Calculated properties

DD-PBE0 on HSE06 geometries gives a carbon–beryllium defect pair (CN–BeB) in hexagonal BN (at the measured lattice, charge 0, spin 1, about C2v symmetry, nucleus: B with 3 N at 1.41 to 1.47 Å, 3.05 Å from the atom with the most spin, mean of 2 alike) (remark: the ground state is unsure) an isotropic ¹¹B hyperfine coupling a of -1.67 MHz, an axial ¹¹B hyperfine coupling b (A∥ = a + 2b) of 0.55 MHz, a quadrupole coupling eQVzz/h of ¹¹B of 3.78 MHz and a net spin on the atom (in its Voronoi cell) of 0.004 electrons.